a shorted capacitor of polar (Pca21) Hf0.5Zr0.5O2 (001) between W(110) electrodes, 8 cation planes thick, ordered alloy, bcc W strained to fit the film, abrupt single-domain model, polarization counted from cubic fluorite, with 1/2 O removed and 1/2 N added for each outermost cation at its top interface, polarized toward the top interface / RPBE on r2SCAN+rVV10 geometries (remark: the same calculation in HSE06 missed its lab check) / electron barrier Φ_e at the interface with negative bound polarization charge: 1.34 eV / electron barrier height for polarization directed toward the interface: 1.07 eV / E_F − E_V at the interface that the polarisation points away from: 2.83 eV / p-type SBH (polarization into the interface): 3.09 eV
short-circuited Cr(110)/wurtzite GaN(0001)/Cr(110) capacitor, 8 cation planes thick, bcc Cr strained to fit the film, single domain / r2SCAN+rVV10 (remark: the same calculation in HSE06 missed its lab check; an interface reacted; sensitive to spin; carriers spilled into the film in r2SCAN+rVV10, so barriers and fields reflect a pinned band edge, not the interface; in GaN, electron barriers came out too high and hole barriers too low) / electron barrier Φ_e at the interface with negative bound polarization charge: -0.09 eV / electron barrier height for polarization directed toward the interface: 1.44 eV / E_F − E_V at the interface that the polarisation points away from: 2.38 eV / p-type SBH (polarization into the interface): 0.86 eV
ferroelectric orthorhombic (Pca2_1) Hf₀.₅Zr₀.₅O₂(001) sandwiched between CoAl(110) electrodes under short-circuit conditions, idealized single-domain stack with sharp interfaces, ordered alloy film of 8 cation planes, its in-plane lattice imposed on CoAl (CsCl prototype), polarization taken as the change from cubic fluorite / r2SCAN+rVV10 (remark: the same calculation in HSE06 missed its lab check; the electrode is strained by up to 6.9%; sensitive to spin) / electron barrier Φ_e at the interface with negative bound polarization charge: 1.39 eV / electron barrier height for polarization directed toward the interface: 2.23 eV / E_F − E_V at the interface that the polarisation points away from: 3.25 eV / p-type SBH (polarization into the interface): 2.40 eV
shorted capacitor of wurtzite Al0.67Sc0.33N (0001) on Ti-ended TiN(111) and under Al(111), 8 cation planes thick, ordered alloy with zigzag chains of the rarer cation, rock-salt TiN and fcc Al strained to fit the film, abrupt single-domain model, polarized away from the top interface / TASK on r2SCAN+rVV10 geometries (remark: the same calculation in HSE06 missed its lab check; the bottom electrode is strained by up to 5.6%; an electrode reconstructed) / electron barrier Φ_e at the interface with negative bound polarization charge: 1.46 eV / electron barrier height for polarization directed toward the interface: 2.17 eV / E_F − E_V at the interface that the polarisation points away from: 2.63 eV / p-type SBH (polarization into the interface): 1.92 eV
short-circuited TiN(111)/Hf₀.₅Zr₀.₅O₂(001)/TiN(111) capacitor with a polar Pca2_1 film and Ti-terminated electrodes, 8 cation planes thick, ordered alloy, at -1% biaxial strain, rock-salt TiN strained to fit the film, abrupt single-domain model, polarization counted from cubic fluorite / spin-polarized r2SCAN+rVV10 on geometries relaxed without spin (remark: the same calculation in HSE06 missed its lab check) / electron barrier Φ_e at the interface with negative bound polarization charge: 1.00 eV / electron barrier height for polarization directed toward the interface: 0.90 eV / E_F − E_V at the interface that the polarisation points away from: 3.65 eV / p-type SBH (polarization into the interface): 3.75 eV
tetragonal (P4mm) PbZr₀.₅Ti₀.₅O₃(001) sandwiched between short-circuited Cu(001) electrodes, 17 cation planes thick, ending in (Zr,Ti)O2, ordered alloy, fcc Cu strained to fit the film, abrupt single-domain model / LDA on r2SCAN+rVV10 geometries (remark: the same calculation in HSE06 missed its lab check; a band edge may be pinned at the Fermi level) / electron barrier Φ_e at the interface with negative bound polarization charge: 1.13 eV / electron barrier height for polarization directed toward the interface: 0.10 eV / E_F − E_V at the interface that the polarisation points away from: 1.22 eV / p-type SBH (polarization into the interface): 2.25 eV
short-circuited Ir(111)/Hf₀.₅Zr₀.₅O₂(111)/Ir(111) capacitor with the film in the ferroelectric Pca2_1 phase, film thickness 6 cation planes, chemically ordered alloy, face-centered cubic iridium strained in-plane to match the film, atomically sharp interfaces, single-domain state, P measured from cubic fluorite / LDA on r2SCAN+rVV10 geometries (remark: the same calculation in HSE06 missed its lab check) / electron barrier Φ_e at the interface with negative bound polarization charge: 1.78 eV / electron barrier height for polarization directed toward the interface: 1.91 eV / E_F − E_V at the interface that the polarisation points away from: 2.17 eV / p-type SBH (polarization into the interface): 2.04 eV
short-circuited Rh(001)/wurtzite AlN(0001)/Rh(001) capacitor, 8 cation layers thick, fcc Rh strained to match the film, abrupt interfaces, single domain / HSE06 band edges on the r2SCAN+rVV10 line-up (remark: this method missed its lab check) / electron barrier Φ_e at the interface with negative bound polarization charge: 3.39 eV / electron barrier height for polarization directed toward the interface: 3.33 eV / E_F − E_V at the interface that the polarisation points away from: 2.28 eV / p-type SBH (polarization into the interface): 2.34 eV
tetragonal (P4mm) KNbO₃(001) sandwiched between short-circuited Ag(001) electrodes, 16 cation planes thick, ending in NbO2 below and KO above, fcc Ag strained to fit the film, abrupt single-domain model, polarized toward the top interface / TASK on r2SCAN+rVV10 geometries (remark: the same calculation in HSE06 missed its lab check; sensitive to the k-mesh; carriers spilled into the film in r2SCAN+rVV10, so barriers and fields reflect a pinned band edge, not the interface) / electron barrier Φ_e at the interface with negative bound polarization charge: -0.61 eV / electron barrier height for polarization directed toward the interface: 0.78 eV / E_F − E_V at the interface that the polarisation points away from: 3.06 eV / p-type SBH (polarization into the interface): 1.67 eV
tetragonal (P4mm) PbTiO₃(001) sandwiched between SrO-terminated SrRuO₃(001) electrodes under short-circuit conditions, 25 cation layers, TiO₂-terminated, cubic perovskite SrRuO₃ strained to match the film, abrupt interfaces, single domain / PBEsol on r2SCAN+rVV10 geometries (remark: the same calculation in HSE06 missed its lab check; sensitive to spin; carriers spilled into the film in r2SCAN+rVV10, so barriers and fields reflect a pinned band edge, not the interface) / electron barrier Φ_e at the interface with negative bound polarization charge: 1.36 eV / electron barrier height for polarization directed toward the interface: -0.31 eV / E_F − E_V at the interface that the polarisation points away from: 0.25 eV / p-type SBH (polarization into the interface): 1.92 eV
a shorted capacitor of polar (Pca21) Hf0.5Zr0.5O2 (111) between Ru(0001) electrodes, 6 cation planes thick, ordered alloy, hcp Ru strained to fit the film, abrupt single-domain model, polarization counted from cubic fluorite, with Nb in place of all the outermost cations and 1/2 O added for each outermost cation at its top interface, polarized away from the top interface / TASK on r2SCAN+rVV10 geometries (remark: the same calculation in HSE06 missed its lab check) / electron barrier Φ_e at the interface with negative bound polarization charge: 1.64 eV / electron barrier height for polarization directed toward the interface: 2.41 eV / E_F − E_V at the interface that the polarisation points away from: 3.66 eV / p-type SBH (polarization into the interface): 2.89 eV
tetragonal (P4mm) BaTiO₃(001) sandwiched between short-circuited Ag(001) electrodes, 17 cation planes thick, ending in TiO2, fcc Ag strained to fit the film, abrupt single-domain model / LDA on r2SCAN+rVV10 geometries (remark: the same calculation in HSE06 missed its lab check; sensitive to the k-mesh; sensitive to spin; carriers spilled into the film in r2SCAN+rVV10, so barriers and fields reflect a pinned band edge, not the interface) / electron barrier Φ_e at the interface with negative bound polarization charge: -0.22 eV / electron barrier height for polarization directed toward the interface: -0.28 eV / E_F − E_V at the interface that the polarisation points away from: 1.96 eV / p-type SBH (polarization into the interface): 2.02 eV
a shorted capacitor of tetragonal (P4mm) BaTiO3 (001) between RuO2-ended SrRuO3(001) electrodes, 17 cation planes thick, ending in BaO, cubic perovskite SrRuO3 strained to fit the film, abrupt single-domain model, with Pb in place of all the outermost cations at its top interface, polarized toward the top interface / RPBE on r2SCAN+rVV10 geometries (remark: the same calculation in HSE06 missed its lab check; sensitive to spin; a band edge may be pinned at the Fermi level) / electron barrier Φ_e at the interface with negative bound polarization charge: 0.87 eV / electron barrier height for polarization directed toward the interface: 0.19 eV / E_F − E_V at the interface that the polarisation points away from: 1.02 eV / p-type SBH (polarization into the interface): 1.70 eV
short-circuited Mo(110)/wurtzite Al₀.₆₇Sc₀.₃₃N(0001)/Mo(110) capacitor, abrupt-interface single-domain slab with 8 cation planes, minority cations forming ordered zigzag chains, film lattice imposed in plane on bcc Mo / RPBE on r2SCAN+rVV10 geometries (remark: the same calculation in HSE06 missed its lab check) / electron barrier Φ_e at the interface with negative bound polarization charge: 0.92 eV / electron barrier height for polarization directed toward the interface: 1.27 eV / E_F − E_V at the interface that the polarisation points away from: 2.08 eV / p-type SBH (polarization into the interface): 1.73 eV
metal-ferroelectric-metal stack of (111)-oriented Pca2_1 Hf₀.₅Zr₀.₅O₂ and Si-terminated CoSi₂(111) at zero bias, ordered-alloy film of 6 cation layers, fluorite-structure CoSi₂ strained to the film lattice, monodomain with sharp interfaces, polarization relative to the cubic fluorite phase / HSE06 band edges on the r2SCAN+rVV10 line-up (remark: this method missed its lab check) / electron barrier Φ_e at the interface with negative bound polarization charge: 1.91 eV / electron barrier height for polarization directed toward the interface: 1.91 eV / E_F − E_V at the interface that the polarisation points away from: 3.87 eV / p-type SBH (polarization into the interface): 3.87 eV
metal-ferroelectric-metal stack of (111)-oriented Pca2_1 ZrO₂ and V-terminated VN(111) at zero bias, film thickness 6 cation planes, misfit strain taken up by rock-salt VN, sharp interfaces, no domain walls, P measured from cubic fluorite / LDA on r2SCAN+rVV10 geometries (remark: the same calculation in HSE06 missed its lab check; the electrode is strained by up to 6.5%; an electrode reconstructed; the film became distorted at an interface) / electron barrier Φ_e at the interface with negative bound polarization charge: 0.56 eV / electron barrier height for polarization directed toward the interface: 0.82 eV / E_F − E_V at the interface that the polarisation points away from: 3.20 eV / p-type SBH (polarization into the interface): 2.95 eV
tetragonal (P4mm) BaTiO₃(001) sandwiched between short-circuited Pd(001) electrodes, 16 cation planes from TiO₂ at the bottom to BaO at the top, Pd (fcc) strained to the film's in-plane cell, sharp-interface monodomain model, P directed bottom to top after flipping spontaneously / LDA on r2SCAN+rVV10 geometries (remark: the same calculation in HSE06 missed its lab check) / electron barrier Φ_e at the interface with negative bound polarization charge: 0.40 eV / electron barrier height for polarization directed toward the interface: 0.52 eV / E_F − E_V at the interface that the polarisation points away from: 1.38 eV / p-type SBH (polarization into the interface): 1.26 eV
Mo/o-HfO₂/Mo stack in short circuit ((001)-oriented Pca2_1 film, (110)-oriented metal), monodomain film of 8 cation layers, body-centered cubic molybdenum strained to match it, abrupt interfaces, cubic fluorite as the nonpolar reference / PBEsol on r2SCAN+rVV10 geometries (remark: the same calculation in HSE06 missed its lab check) / electron barrier Φ_e at the interface with negative bound polarization charge: 1.74 eV / electron barrier height for polarization directed toward the interface: 1.95 eV / E_F − E_V at the interface that the polarisation points away from: 2.66 eV / p-type SBH (polarization into the interface): 2.45 eV
wurtzite-structured Al₀.₆₇Sc₀.₃₃N(0001) thin film with boron-terminated ZrB₂(0001) top and bottom electrodes shorted together, monodomain layer 8 cation planes thick, lower-fraction cation ordered into zigzag chains, abrupt junctions, ZrB₂ (AlB₂ prototype) strained to be commensurate with the layer / PBEsol on r2SCAN+rVV10 geometries (remark: the same calculation in HSE06 missed its lab check) / electron barrier Φ_e at the interface with negative bound polarization charge: 0.99 eV / electron barrier height for polarization directed toward the interface: 2.02 eV / E_F − E_V at the interface that the polarisation points away from: 2.03 eV / p-type SBH (polarization into the interface): 1.01 eV
short-circuited MoN(0001)/ZrO₂(111)/MoN(0001) capacitor with a polar Pca2_1 film and N-terminated electrodes, film: 6 cation layers, single domain, electrodes: NiAs-type MoN strained to film, interfaces: abrupt, polarization reference: cubic fluorite / r2SCAN+rVV10 (remark: the same calculation in HSE06 missed its lab check; an electrode reconstructed; the film became distorted at an interface) / electron barrier Φ_e at the interface with negative bound polarization charge: 2.95 eV / electron barrier height for polarization directed toward the interface: 2.64 eV / E_F − E_V at the interface that the polarisation points away from: 1.46 eV / p-type SBH (polarization into the interface): 1.78 eV
a shorted capacitor of wurtzite AlN (0001) between RuO2-ended SrRuO3(001) electrodes, 8 cation planes thick, cubic perovskite SrRuO3 strained to fit the film, single domain / RPBE on r2SCAN+rVV10 geometries (remark: the same calculation in HSE06 missed its lab check; an electrode reconstructed; an interface reacted; sensitive to spin) / electron barrier Φ_e at the interface with negative bound polarization charge: 2.75 eV / electron barrier height for polarization directed toward the interface: 1.96 eV / E_F − E_V at the interface that the polarisation points away from: 1.56 eV / p-type SBH (polarization into the interface): 2.35 eV
short-circuited Ir(111)/wurtzite Zn₀.₆₇Mg₀.₃₃O(0001)/Ir(111) capacitor, MFM stack with abrupt interfaces, single-domain FE of 8 cation layers, lower-fraction cation in ordered zigzag chains, FCC iridium strained to the FE lattice / r2SCAN+rVV10 (remark: the same calculation in HSE06 missed its lab check; a band edge is near the Fermi level in r2SCAN+rVV10, so carriers may spill into the film) / electron barrier Φ_e at the interface with negative bound polarization charge: 0.07 eV / electron barrier height for polarization directed toward the interface: 0.99 eV / E_F − E_V at the interface that the polarisation points away from: 2.07 eV / p-type SBH (polarization into the interface): 1.15 eV
Hf/o-Hf₀.₅Zr₀.₅O₂/Hf stack in short circuit ((001)-oriented Pca2_1 film, (0001)-oriented metal), cation-ordered monodomain film of 8 cation layers, hcp Hf electrodes strained to the film lattice, sharp interfaces, P relative to cubic fluorite / TASK on r2SCAN+rVV10 geometries (remark: the same calculation in HSE06 missed its lab check; the electrode is strained by up to 5.1%) / electron barrier Φ_e at the interface with negative bound polarization charge: 1.20 eV / electron barrier height for polarization directed toward the interface: 1.59 eV / E_F − E_V at the interface that the polarisation points away from: 4.15 eV / p-type SBH (polarization into the interface): 3.76 eV
short-circuited Pt(111)/wurtzite Al₀.₆₇Sc₀.₃₃N(0001)/Pt(111) capacitor, 8 cation planes thick, ordered alloy with zigzag chains of the rarer cation, at -2% biaxial strain, fcc Pt strained to fit the film, abrupt single-domain model / PBEsol with a finer k-mesh on r2SCAN+rVV10 geometries (remark: the same calculation in HSE06 missed its lab check) / electron barrier Φ_e at the interface with negative bound polarization charge: 1.74 eV / electron barrier height for polarization directed toward the interface: 2.13 eV / E_F − E_V at the interface that the polarisation points away from: 1.35 eV / p-type SBH (polarization into the interface): 0.96 eV
tetragonal (P4mm) BaTiO₃(001) sandwiched between short-circuited Pt(001) electrodes, 16 cation planes from TiO₂ at the bottom to BaO at the top, Pt (fcc) strained to the film's in-plane cell, sharp-interface monodomain model, P directed bottom to top after flipping spontaneously / TASK on r2SCAN+rVV10 geometries (remark: the same calculation in HSE06 missed its lab check) / electron barrier Φ_e at the interface with negative bound polarization charge: 0.58 eV / electron barrier height for polarization directed toward the interface: 1.29 eV / E_F − E_V at the interface that the polarisation points away from: 2.06 eV / p-type SBH (polarization into the interface): 1.35 eV
short-circuited capacitor of tetragonal P4mm PbTiO₃(001) with TiN(001) electrodes, 16 cation planes thick, ending in TiO2 below and PbO above, rock-salt TiN strained to fit the film, abrupt single-domain model, polarized away from the top interface / RPBE on r2SCAN+rVV10 geometries (remark: the same calculation in HSE06 missed its lab check; the electrode is strained by up to 8.1%; sensitive to the k-mesh; carriers spilled into the film in r2SCAN+rVV10, so barriers and fields reflect a pinned band edge, not the interface) / electron barrier Φ_e at the interface with negative bound polarization charge: -0.11 eV / electron barrier height for polarization directed toward the interface: -0.33 eV / E_F − E_V at the interface that the polarisation points away from: 1.84 eV / p-type SBH (polarization into the interface): 2.06 eV
shorted thin-film capacitor of wurtzite-structured AlN(0001) with Hf-terminated HfN(111) as top and bottom electrodes, t_FE = 8 cation layers, HfN (rock salt) strained to the FE, abrupt interfaces, single domain / RPBE on r2SCAN+rVV10 geometries (remark: the same calculation in HSE06 missed its lab check) / electron barrier Φ_e at the interface with negative bound polarization charge: 0.41 eV / electron barrier height for polarization directed toward the interface: 1.97 eV / E_F − E_V at the interface that the polarisation points away from: 3.96 eV / p-type SBH (polarization into the interface): 2.41 eV
short-circuited TiN(111)/HfO₂(001)/TiN(111) capacitor with a polar Pca2_1 film and Ti-terminated electrodes, film thickness 6 cation planes, misfit strain taken up by rock-salt TiN, sharp interfaces, no domain walls, P measured from cubic fluorite / TASK on r2SCAN+rVV10 geometries (remark: the same calculation in HSE06 missed its lab check; the film is so thin that its interfaces distort its middle) / electron barrier Φ_e at the interface with negative bound polarization charge: 1.50 eV / electron barrier height for polarization directed toward the interface: 1.58 eV / E_F − E_V at the interface that the polarisation points away from: 4.32 eV / p-type SBH (polarization into the interface): 4.24 eV
tetragonal (P4mm) PbZr₀.₅Ti₀.₅O₃(001) sandwiched between short-circuited Ag(001) electrodes, 17 cation planes thick, ending in (Zr,Ti)O2, ordered alloy, fcc Ag strained to fit the film, abrupt single-domain model / TASK on r2SCAN+rVV10 geometries (remark: the same calculation in HSE06 missed its lab check; sensitive to the k-mesh; a band edge is near the Fermi level in r2SCAN+rVV10, so carriers may spill into the film) / electron barrier Φ_e at the interface with negative bound polarization charge: 2.08 eV / electron barrier height for polarization directed toward the interface: 0.32 eV / E_F − E_V at the interface that the polarisation points away from: 1.34 eV / p-type SBH (polarization into the interface): 3.11 eV
metal-ferroelectric-metal stack of (001)-oriented Pca2_1 ZrO₂ and Si-terminated NiSi₂(001) at zero bias, ferroelectric: 8 cation layers, single domain, electrodes: fluorite-type NiSi₂ strained to the ferroelectric, interfaces: abrupt, polarization reference: cubic fluorite / HSE06 band edges on the r2SCAN+rVV10 line-up (remark: this method missed its lab check; the electrode is strained by up to 5.8%; an electrode reconstructed) / electron barrier Φ_e at the interface with negative bound polarization charge: 1.63 eV / electron barrier height for polarization directed toward the interface: 1.45 eV / E_F − E_V at the interface that the polarisation points away from: 3.88 eV / p-type SBH (polarization into the interface): 4.06 eV
short-circuited Mo(110)/wurtzite AlN(0001)/Mo(110) capacitor, monodomain ferroelectric 10 cation layers thick, bcc Mo strained to be commensurate with it, sharp interfaces / LDA on r2SCAN+rVV10 geometries (remark: the same calculation in HSE06 missed its lab check) / electron barrier Φ_e at the interface with negative bound polarization charge: 1.95 eV / electron barrier height for polarization directed toward the interface: 2.54 eV / E_F − E_V at the interface that the polarisation points away from: 2.38 eV / p-type SBH (polarization into the interface): 1.80 eV
short-circuited Ni(111)/Hf₀.₅Zr₀.₅O₂(111)/Ni(111) capacitor with the film in the ferroelectric Pca2_1 phase, film thickness 6 cation planes, chemically ordered alloy, face-centered cubic nickel strained in-plane to match the film, atomically sharp interfaces, single-domain state, P measured from cubic fluorite / PBEsol on r2SCAN+rVV10 geometries (remark: the same calculation in HSE06 missed its lab check) / electron barrier Φ_e at the interface with negative bound polarization charge: 1.46 eV / electron barrier height for polarization directed toward the interface: 1.50 eV / E_F − E_V at the interface that the polarisation points away from: 2.56 eV / p-type SBH (polarization into the interface): 2.52 eV